Calculated properties

a-SiO2 (4.1 OH/nm²), reaction O-[C3H9Si]* + Hf(MeCp)2Me2 → O-Hf(MeCp)2Me* + [C3H9Si]Me (Hf(MeCp)2Me2 = dimethylbis(methylcyclopentadienyl)hafnium) at a full inhibitor layer of (dimethylamino)trimethylsilane (bound by SiMe3(NMe2) + H* → SiC3H9* + C2H7N; 2.8 per nm²), 1.45 nm² supercell by HSE06-D3(BJ)//r2SCAN+rVV10 (remark: not checked against measurements; a higher saddle may lie on the way; one patch of a glass that a learned potential made; the slab has a lower form) → ΔETS (vs. separated reactants) 2.53 eV, activation barrier from the adsorbed state 3.25 eV